Calculated properties

compound, system, functional, remark, ²⁹Si Fermi contact term [MHz], ²⁹Si anisotropic HFCC A_aniso (A∥ = A_iso + 2A_aniso) [MHz]
Si-I, "O(i)–Al(Si) complex, charge 0, spin 1/2, about Cs symmetry, nucleus: Si with 4 Si at 2.35 to 2.36 Å, 5.74 Å from the atom with the most spin", r2SCAN on HSE06 geometries, this charge is never the stable one; probably depends on the cell's size; sensitive to the k-mesh; the isotropic part lacks core polarization, -8.30, -1.93